Calculated properties

Q: What does r2SCAN+rVV10 give for VCp2 adsorbed on hydroxylated α-Al2O3(0001), with 15.3 bridging OH per nm² (non-dissociative adsorption, θ = 0.73 nm⁻²) (remark: not checked against measurements)?
A: The E_slab+ads − E_slab − E_ads,free is -0.78 eV.